crystal  symmetry  case  theory  remark  equilibrium activation energy of diffusion by Si vacancies, from its most stable site (Ti-rich) [eV]  equilibrium activation energy of diffusion by Si vacancies, from its most stable site (Si-rich) [eV]
titanium silicide TiSi  Pnma  Be impurity, chemical potentials bounded by the elemental phases or spontaneous vacancy formation, competing compounds not considered  PBEsol on r²SCAN geometries  the same calculation in r2SCAN missed its lab check  4.08  5.79